Calculated properties

r²SCAN on r²SCAN+rVV10 geometries predicts that a surface Mo atom (bonded to 2 O, H and 10 Mo; 1.1 Å below the adsorbate-free surface's top heavy atom) beside reacted HF (split into F (on Mo) and H (on Mo)) on Mo(110) surface with a 1/2 ML (2×1) oxygen overlayer in threefold sites (coverage = 0.89/nm2) (remark: other products may be lower) has a Bader charge of Mo (ground state) of 0.75 e and a Bader charge of Mo (with the core hole, counting its charge) of 0.28 e.